Simulation summary

ScY3O6 (Ia-3) by r²SCAN (remark: without LO-TO splitting) => highest-frequency Γ mode without LO–TO splitting 605 cm⁻¹
AlPd2Pr(101) surface (Pnma) by RPBE => RPBE adsorption energy of H -0.36 eV